Computed values

Crystal & Symmetry & Method & Remark & Formation enthalpy [eV atom⁻¹] \\
\hline
AlCo2Ta & P4/mmm & HSE06 & doubtful: it includes the strain energy of another functional's geometry & -0.15 \\
GePb3C3Sn & R3m & HSE06 & - & 1.16 \\